{"compound": "atomic H adsorbed on bare diamond(100), with symmetric dimers (2×1)", "system": "surface coverage 0.99 /nm²", "method": "RPBE-D3//r²SCAN+rVV10", "remark": "the same calculation in r2SCAN+rVV10 missed its lab check", "adsorption energy (negative if bound) [eV]": -3.92, "adsorption energy (against half a free H2 molecule) [eV]": -1.63}
{"compound": "Cl adatom on Ir(111) precovered with 5.8 I atoms per nm²", "system": "slab cell with a surface area of 1.03 nm²", "method": "optB88-vdW//rev-vdW-DF2", "remark": "the same calculation in rev-vdW-DF2 missed its lab check on clean surfaces", "adsorption energy (negative if bound) [eV]": -3.06, "change in adsorption energy from the clean surface (positive if weaker) [eV]": 0.05}
{"compound": "atomic H adsorbed on Co(0001), with a full layer of H in fcc hollows", "system": "coverage 1.19 per nm²", "method": "rev-vdW-DF2", "remark": "not checked against measurements", "adsorption energy (negative if bound) [eV]": -2.15, "adsorption energy (against half a free H2 molecule) [eV]": 0.28}
{"compound": "NH3 on CH3-terminated Si(111), all top-layer Si dangling bonds capped by CH3", "system": "molecular adsorption, coverage 0.87 nm⁻²", "method": "rev-vdW-DF2//r²SCAN+rVV10", "remark": "not checked against measurements", "adsorption energy (negative if bound) [eV]": -0.12}
{"compound": "C2H2 adsorbed on Rh(111) precovered with 3.0 CHC per nm²", "system": "1.01 nm² cell", "method": "RPBE//rev-vdW-DF2", "remark": "the same calculation in rev-vdW-DF2 missed its lab check on clean surfaces", "adsorption energy (negative if bound) [eV]": -1.88, "change in adsorption energy from the clean surface (positive if weaker) [eV]": 0.22}
{"compound": "disilazane adsorbed on α-cristobalite SiO2(101) with 4.9 single silanols per nm²", "system": "molecular adsorption, coverage 0.61 nm⁻²", "method": "r²SCAN+rVV10", "remark": "this method missed its lab check", "adsorption energy (negative if bound) [eV]": -0.64}
{"compound": "SiMe3(NHSiMe3) adsorbed on amorphous Al2O3 with 7.2 OH per nm²", "system": "molecular adsorption, coverage 0.45 nm⁻²", "method": "HSE06-D3//r²SCAN+rVV10", "remark": "not checked against measurements; one small patch, and a learned potential made the glass; the surface is metastable, as it has a lower form", "adsorption energy (negative if bound) [eV]": -1.22}
{"compound": "Al/Ni-terminated NiAl(110) with adsorbed AlF", "method": "r²SCAN+rVV10//rev-vdW-DF2", "remark": "the same calculation in rev-vdW-DF2 missed its lab check", "adsorption energy (negative if bound) [eV]": -2.72, "formation energy (against Al(s), HF(g) and H2(g)) [eV]": -2.26}
{"compound": "pyridine adsorbed on bare Ge(100), with buckled dimers (p(2×2))", "system": "molecular adsorption, coverage 0.78 nm⁻²", "method": "rev-vdW-DF2//r²SCAN+rVV10", "remark": "the same calculation in r2SCAN+rVV10 missed its lab check", "adsorption energy (negative if bound) [eV]": -1.30}
{"compound": "MoO2Cl2 adsorbed on hydroxylated wurtzite ZnO(10-10), with 3.0 terminal OH, 3.0 bridging OH and 3.0 H2O per nm²", "system": "coverage 0.75 per nm², intact", "method": "HSE06-D3//r²SCAN+rVV10", "remark": "not checked against measurements; at best metastable, as a reacted form is lower in r2SCAN+rVV10; a bond of the surface opens", "adsorption energy (negative if bound) [eV]": -1.44}
{"compound": "Me3In adsorbed on clean Ta(110)", "system": "molecular adsorption, coverage 0.81 nm⁻²", "method": "rev-vdW-DF2", "remark": "the same calculation in r2SCAN+rVV10 missed its lab check; at best metastable, as a reacted form is lower in r2SCAN+rVV10", "adsorption energy (negative if bound) [eV]": -2.05}
{"compound": "NH3 adsorbed on bare Ru(0001)", "system": "coverage 0.99 per nm², intact", "method": "RPBE", "remark": "the same calculation in r2SCAN+rVV10 missed its lab check", "adsorption energy (negative if bound) [eV]": -0.68}